Calculated properties

compound	method	remark	E_a relative to separately adsorbed reactants [eV]
reaction TiF4* + SiH3* → TiF3* + SiH3F* on Si-terminated C49-TiSi2(021) (axes a < c < b)	r2SCAN+rVV10//rev-vdW-DF2	the same calculation in rev-vdW-DF2 missed its lab check; only an estimate, as no saddle converged; further bonds break past the saddle	0.43